First-principles data

We ran optB88-vdW on rev-vdW-DF2 geometries on an ordered monolayer of the alcohol C8H18O (R-OH → RO* + ½ H2, R = octyl) on clean Co(0001) (molecules packed at 5.44 per nm², 2 to a cell) (remark: not checked against measurements; uncertain by about 0.2 μB) and found that its adsorption-induced change in the spin magnetic moment of the ferromagnetic slab is -0.1 μB per molecule.